{"compound": "CdRhNpO6", "space_group": "P-31c", "method": "r2SCAN shifted to the HSE06 gap", "refractive index extrapolated to infinite wavelength": 2.80, "electronic contribution to the dielectric constant": 7.83, "index of refraction at 589 nm": 2.20, "Δn (long-wavelength limit)": 0.568, "optical birefringence at 589 nm": 1.277, "photon energy hν at the 1 per micron onset of direct absorption [eV]": 1.38}
{"compound": "Rb3(AsF6)F", "space_group": "P4/mbm", "method": "r²SCAN", "average Bader volume per Rb atom [Å^3]": 25.8, "average Bader volume per As atom [Å^3]": 7.7, "average Bader volume per F atom [Å^3]": 15.9}